AlTeS (Cmcm, No. 63), at 4.5 GPa | r2SCAN | density of states within about 0.2 eV of the Fermi level: 0.192 states/eV per atom
TaZn2Si (P4/mmm, No. 123) | r2SCAN | volume: 14 Å³/atom